DFT results

Within TASK, wurtzite ZnO (P63mc) is found to have a calculated excess of the least direct gap over the band gap in TASK of 0.00 eV.

Within TASK, LiZnP (F-43m) is found to have a calculated excess of the least direct gap over the band gap in TASK of 0.84 eV.

Within TASK, lithium hydrosulfide (LiSH) (Ama2) is found to have a calculated excess of the least direct gap over the band gap in TASK of 0.00 eV.

ilmenite-type ZnGeO3 (R-3) was studied in TASK, where its calculated excess of the least direct gap over the band gap in TASK equals 0.15 eV.